Computed values

Compound; Symmetry; Case; Method; Result
(101) B2Fe3 surface; P4/mbm; 5.0 Å film; PBEsol+DMFT; calculated VBM–CBM gap 0.00 eV
(010) ordered In0.8Al0.2P0.4As0.6 surface; Cm; 8.4 Å film; hybrid DFT (HSE06); CBM depth below vacuum 3.72 eV